Relaxed structures from a DFT study of Bi on Ge's site next to interstitial F in Ge (Fd-3m); at the measured lattice

They can include metastable forms, forms that only their symmetry keeps from distorting, and reference structures, such as a clean host or a free molecule. Many lattices were held, and may come from another functional. Learned potentials proposed many of the starting structures, and made any amorphous part.

A supercell with the defect (1 Bi, 1 F and 63 Ge atoms), relaxed in r2SCAN:
65
Lattice="-11.3141 0.0001 0 -0.0001 11.3155 0 0 0 -11.3156" pbc="T T T"
Bi -4.842 6.473 -10.716
Ge -10.583 0.731 -10.602
Ge -4.939 0.708 -10.619
Ge -7.801 3.514 -10.584
Ge -2.093 3.506 -10.6
Ge -10.606 6.376 -10.619
Ge -7.809 9.223 -10.6
Ge -2.056 9.259 -10.545
Ge -6.362 2.105 -9.196
Ge -0.687 2.109 -9.188
Ge -9.209 4.953 -9.196
Ge -0.695 7.774 -9.176
Ge -9.206 10.628 -9.188
Ge -3.541 10.621 -9.176
Ge -3.457 4.85 -9.094
Ge -6.465 7.858 -9.094
Ge -7.785 0.703 -7.774
Ge -2.12 0.716 -7.775
Ge -10.611 3.53 -7.774
Ge -4.975 3.513 -7.756
Ge -7.801 6.34 -7.756
Ge -2.093 6.356 -7.75
Ge -10.599 9.196 -7.775
Ge -4.959 9.222 -7.75
Ge -9.195 2.12 -6.363
Ge -3.534 2.127 -6.37
Ge -0.687 4.945 -6.353
Ge -9.187 7.782 -6.37
Ge -3.528 7.787 -6.379
Ge -6.37 10.629 -6.353
Ge -0.704 10.612 -6.377
Ge -6.362 4.953 -6.348
Ge -4.957 0.73 -4.974
Ge -2.12 3.531 -4.96
Ge -10.584 6.358 -4.974
Ge -4.939 6.376 -4.951
Ge -7.783 9.196 -4.96
Ge -2.116 9.199 -4.976
Ge -10.61 0.704 -4.948
Ge -7.784 3.53 -4.947
Ge -6.37 2.109 -3.556
Ge -9.205 4.945 -3.556
Ge -0.66 7.774 -3.584
Ge -3.541 10.655 -3.584
Ge -0.703 2.135 -3.54
Ge -3.541 4.932 -3.549
Ge -6.383 7.774 -3.549
Ge -9.18 10.612 -3.54
Ge -4.958 3.506 -2.15
Ge -2.057 6.3 -2.186
Ge -7.809 6.357 -2.15
Ge -5.014 9.259 -2.186
Ge -7.783 0.716 -2.124
Ge -2.116 0.733 -2.129
Ge -10.598 3.531 -2.124
Ge -10.582 9.2 -2.129
F -2.12 9.195 -2.122
Ge -3.235 8.08 -1.008
Ge -6.464 4.851 -0.786
Ge -9.187 2.128 -0.709
Ge -3.528 2.135 -0.715
Ge -0.694 4.932 -0.701
Ge -9.179 7.787 -0.715
Ge -6.383 10.622 -0.701
Ge -0.659 10.656 -0.703

A supercell with the defect (1 Bi, 1 F and 63 Ge atoms), relaxed in PBEsol:
65
Lattice="-11.3141 0.0001 0 -0.0001 11.3155 0 0 0 -11.3156" pbc="T T T"
Bi -4.856 6.459 -10.702
Ge -10.586 0.728 -10.604
Ge -4.942 0.707 -10.617
Ge -7.805 3.51 -10.592
Ge -2.096 3.508 -10.607
Ge -10.608 6.373 -10.617
Ge -7.807 9.219 -10.607
Ge -2.055 9.26 -10.545
Ge -6.361 2.109 -9.197
Ge -0.689 2.112 -9.191
Ge -9.206 4.953 -9.197
Ge -0.696 7.774 -9.177
Ge -9.203 10.627 -9.191
Ge -3.542 10.619 -9.177
Ge -3.451 4.848 -9.091
Ge -6.467 7.864 -9.091
Ge -7.781 0.705 -7.777
Ge -2.117 0.717 -7.778
Ge -10.609 3.534 -7.777
Ge -4.966 3.51 -7.753
Ge -7.805 6.349 -7.753
Ge -2.097 6.363 -7.752
Ge -10.598 9.198 -7.778
Ge -4.952 9.219 -7.752
Ge -9.193 2.121 -6.364
Ge -3.532 2.122 -6.365
Ge -0.689 4.947 -6.355
Ge -6.361 4.953 -6.352
Ge -9.193 7.783 -6.365
Ge -3.531 7.784 -6.373
Ge -6.368 10.627 -6.355
Ge -0.705 10.611 -6.378
Ge -4.954 0.728 -4.971
Ge -2.117 3.535 -4.96
Ge -10.586 6.361 -4.971
Ge -7.78 9.198 -4.96
Ge -2.115 9.2 -4.977
Ge -10.608 0.706 -4.949
Ge -7.781 3.534 -4.948
Ge -4.942 6.373 -4.95
Ge -6.368 2.112 -3.554
Ge -9.203 4.947 -3.554
Ge -0.665 7.778 -3.578
Ge -3.538 10.65 -3.578
Ge -0.705 2.135 -3.539
Ge -3.541 4.933 -3.547
Ge -6.382 7.774 -3.547
Ge -9.18 10.611 -3.539
Ge -2.055 6.302 -2.188
Ge -5.013 9.26 -2.188
Ge -7.78 0.717 -2.126
Ge -2.115 0.733 -2.128
Ge -10.598 3.535 -2.126
Ge -4.952 3.508 -2.147
Ge -7.806 6.363 -2.147
Ge -10.581 9.2 -2.128
F -2.104 9.211 -2.138
Ge -3.247 8.068 -0.996
Ge -6.467 4.848 -0.792
Ge -9.193 2.122 -0.711
Ge -3.531 2.129 -0.712
Ge -0.696 4.933 -0.702
Ge -9.185 7.784 -0.712
Ge -6.382 10.619 -0.702
Ge -0.665 10.651 -0.705

A supercell with the defect (1 Bi, 1 F and 63 Ge atoms), relaxed in RPBE:
65
Lattice="-11.3141 0.0001 0 -0.0001 11.3155 0 0 0 -11.3156" pbc="T T T"
Bi -4.861 6.454 -10.698
Ge -10.581 0.734 -10.6
Ge -4.942 0.706 -10.617
Ge -7.804 3.511 -10.588
Ge -2.097 3.508 -10.608
Ge -10.608 6.374 -10.617
Ge -7.806 9.219 -10.608
Ge -2.054 9.262 -10.546
Ge -6.362 2.107 -9.197
Ge -0.69 2.112 -9.19
Ge -9.208 4.953 -9.197
Ge -0.697 7.773 -9.177
Ge -9.202 10.626 -9.19
Ge -3.542 10.619 -9.177
Ge -3.45 4.847 -9.09
Ge -6.468 7.865 -9.09
Ge -7.781 0.704 -7.777
Ge -2.118 0.716 -7.779
Ge -10.61 3.533 -7.777
Ge -4.97 3.511 -7.754
Ge -7.804 6.345 -7.754
Ge -2.097 6.364 -7.752
Ge -10.598 9.197 -7.779
Ge -4.951 9.219 -7.752
Ge -9.194 2.12 -6.364
Ge -3.531 2.124 -6.368
Ge -0.69 4.946 -6.356
Ge -6.362 4.953 -6.35
Ge -9.19 7.784 -6.368
Ge -3.532 7.783 -6.373
Ge -6.369 10.626 -6.356
Ge -0.705 10.611 -6.379
Ge -4.958 0.733 -4.977
Ge -2.118 3.536 -4.959
Ge -10.581 6.357 -4.977
Ge -7.779 9.197 -4.959
Ge -2.116 9.2 -4.978
Ge -10.609 0.705 -4.949
Ge -7.781 3.533 -4.948
Ge -4.941 6.374 -4.949
Ge -6.369 2.112 -3.553
Ge -9.202 4.946 -3.553
Ge -0.658 7.773 -3.585
Ge -3.542 10.658 -3.585
Ge -0.705 2.136 -3.539
Ge -3.542 4.934 -3.546
Ge -6.381 7.773 -3.546
Ge -9.179 10.611 -3.539
Ge -2.054 6.302 -2.189
Ge -5.013 9.261 -2.189
Ge -7.779 0.716 -2.125
Ge -2.115 0.735 -2.128
Ge -10.598 3.536 -2.125
Ge -4.951 3.509 -2.147
Ge -7.806 6.364 -2.147
Ge -10.58 9.2 -2.128
F -2.101 9.214 -2.14
Ge -3.264 8.051 -0.979
Ge -6.468 4.847 -0.793
Ge -9.19 2.124 -0.712
Ge -3.532 2.13 -0.711
Ge -0.697 4.934 -0.701
Ge -9.185 7.783 -0.711
Ge -6.381 10.619 -0.701
Ge -0.658 10.658 -0.701
